crystal	symmetry	functional	V/N [A^3/atom]
Cd4STe3	P-4m2	PBE	33
SnC3Si	R3m, #160	MACE-MPA-0 (machine-learned potential)	12